{"formula": "Ag2 Ca3 Zn1", "sg": "P4/mmm, no. 123", "xc": "r²SCAN+SOC", "density of states within about 0.2 eV of the Fermi level [states/eV per atom]": 0.718}
{"formula": "Al6 Nb1 Ni3 Ta2", "sg": "Cm, no. 8", "case": "neutral point defect Nb_Al (site 1 of 6), supercell of 36 atoms", "xc": "optPBE-vdW", "density of states within about 0.4 eV of the Fermi level [states/eV per atom]": 0.668}
{"formula": "(110) As1 Ca2 P1 Sn2 surface", "sg": "P4mm, no. 99", "case": "8.9 Å thick film", "xc": "DFT-PBEsol", "surface energy [J/m2]": 0.48}
{"formula": "Mg1 O6 Pt3", "sg": "Cmmm, no. 65", "case": "point defect Ca_Mg, 1/6 substitution", "xc": "DFT-HSE06", "theoretical widest gap near the Fermi level [eV]": 1.255, "theoretical gap between filled and empty levels [eV]": 1.255}
{"formula": "Al3 Ga2 In1 P6", "sg": "P3m1, no. 156", "case": "neutral point defect Vac_In, supercell of 48 atoms", "xc": "DFT-PBEsol", "theoretical gap between filled and empty levels [eV]": 0.000}
{"formula": "hexagonal tantalum heminitride", "sg": "P-31m, no. 162", "case": "point defect S_N (site 2 of 2), 1/9 substitution", "xc": "DFT-PBEsol", "density of states within about 0.4 eV of the Fermi level [states/eV per atom]": 0.425}
{"formula": "S1 Se3 Sn1 V1", "sg": "Pm, no. 6", "xc": "HSE06+D3(BJ)", "remark": "doubtful: it includes the strain energy of another functional's geometry", "energy of formation [eV/atom]": -0.62}
{"formula": "(100) Pd2 Pt4 V1 surface", "sg": "C2/m, no. 12", "case": "8.6 Å thick film", "xc": "DFT-r2SCAN", "mean distance to the nearest neighbour [Å]": 2.654, "distance between the film's outermost nuclei [Å]": 7.766, "shortest distance between two atoms [Å]": 2.619}
{"formula": "Br1 Cl2 O1 Ta1", "sg": "C2/m, no. 12", "case": "point defect Se_Cl (2-fold site), 1/12 substitution", "xc": "RS-DDH", "theoretical widest gap near the Fermi level [eV]": 3.002, "theoretical gap between filled and empty levels [eV]": 3.002, "net spin moment of the cell [μB]": 1, "largest spin moment on one atom [μB]": 0.564}
{"formula": "I6 Na2 Sn1 Sr1", "sg": "R3, no. 146", "xc": "DFT (LDA)", "theoretical widest gap near the Fermi level [eV]": 2.870, "theoretical gap between filled and empty levels [eV]": 2.870}
{"formula": "tetragonal MnRh2Sb", "xc": "DFT-PBEsol", "volume [Å³/atom]": 14.9}
{"formula": "Au1 Ga4 Y2 Zn3", "sg": "C222, no. 21", "case": "point defect Al_Ga (site 1 of 3), 1/12 substitution", "xc": "DFT-r2SCAN", "density of states within about 0.4 eV of the Fermi level [states/eV per atom]": 0.302}
{"formula": "Ta4Mo5", "sg": "I4/mmm", "case": "Nb substituting for Ta, 1 in 12", "xc": "rev-vdW-DF2", "remark": "doubtful: it includes the strain energy of another functional's geometry", "substitution energy [eV]": 0.10}
{"formula": "Sn3Ge4C", "sg": "R3m", "xc": "DFT-r2SCAN", "energy of formation [eV/atom]": 0.36}
{"formula": "Ag1 Zn4", "sg": "I4/mmm, no. 139", "case": "neutral point defect Vac_Zn (next to 12 Zn), supercell of 25 atoms", "xc": "DFT-r2SCAN", "mean outward shift of the defect site's first shell of neighbours [Å]": -0.022, "largest shift of a host atom [Å]": 0.143}
{"formula": "Cr1 Mg1 O3", "sg": "R-3, no. 148", "xc": "DFT-r2SCAN", "lattice constant a [Å]": 4.976, "lattice constant c [Å]": 13.67, "density [g/cm³]": 4.225, "mean distance to the nearest neighbour [Å]": 1.914, "shortest distance between two atoms [Å]": 1.884}
{"formula": "CaPS3", "case": "Ge substituting for P in a sheet, 1 in 6", "xc": "DFT-r2SCAN", "net spin moment of the cell [μB]": 1}
{"formula": "Nb4Mo", "sg": "I4/m", "case": "(110) surface, 20.6 Å film", "xc": "DFT-r2SCAN", "surface energy [J/m2]": 2.51}
{"formula": "La6SnSb", "sg": "P4/mmm", "case": "neutral Sn vacancy, 32-atom cell, from the pure elements", "xc": "DFT-HSE06", "remark": "doubtful: it includes the strain energy of another functional's geometry", "defect formation energy [eV]": 3.64}
{"formula": "(001) CrB-type yttrium monosilicide surface", "case": "11.4 Å thick film", "xc": "DFT-r2SCAN", "surface energy [J/m2]": 1.22}
{"formula": "(001) Pt1 Ru6 Ta5 surface", "sg": "Immm, no. 71", "case": "19.0 Å thick film", "xc": "r²SCAN+SOC", "remark": "doubtful: it includes the strain energy of another functional's geometry", "surface energy [J/m2]": 2.88}
{"formula": "C1 Hf3 N2 Zr1", "sg": "R3m, no. 160", "xc": "DFT-r2SCAN", "lattice constant a [Å]": 3.236, "lattice constant c [Å]": 31.81, "density [g/cm³]": 11.51, "mean distance to the nearest neighbour [Å]": 2.257, "shortest distance between two atoms [Å]": 2.216}
{"formula": "(11-20) Lu1 O6 Sc1 Y2 surface", "sg": "P-6m2, no. 187", "case": "7.2 Å thick film", "xc": "HSEsol+SOC", "ionization energy [eV]": 5.61}
{"formula": "Cu1 F8 Mg1 Sr1", "sg": "Cm, no. 8", "xc": "AM05+U", "remark": "doubtful: the gap is so narrow that the bands may be inverted", "mean electron mass [m_e]": 3.65}